Computed values

A Gd atom occupying a C lattice site in 4H-carborundum (space group P6_3mc, no. 186) (4H structure, Gd displaced from the quasi-cubic C site on relaxation, defect charge +2, 1 unpaired spin, no electron-phonon scattering, orientational average) was studied in PBEsol (partly with r2SCAN force constants) + T-matrix and Boltzmann transport (remark: the same calculation in r2SCAN missed its lab check on dopants that give free carriers; the defect's scattering is probably a little low; leaves out scattering by the defect's spin or reorientation; may not be converged in the phonon mesh; rough, as it's largely extrapolated to long waves; from a small supercell, whose images affect the defect strongly; rough, as its distortion may be an artifact of one k-point), where its lattice thermal conductivity at 300 K for a defect concentration of 1 × 10²¹ cm⁻³ equals 20.8 W m-1 K-1.